DFT results

tetragonal Ag1 Al1 Hg2 O4 in I-42m by rVV10 => density of states within about 0.2 eV of the Fermi level 0.288 states/eV per atom
hexagonal Mo3 Ru5 in P-6m2 by rev-vdW-DF2 => density of states within about 0.2 eV of the Fermi level 0.929 states/eV per atom
orthorhombic Hg1 S2 Te1 Zn2 in Imm2 by LDA => density of states within about 0.2 eV of the Fermi level 0.052 states/eV per atom
PtAu2Al in I-4m2 by LDA => density of states within about 0.2 eV of the Fermi level 0.293 states/eV per atom, mean Fermi velocity 8.897 10⁵ m/s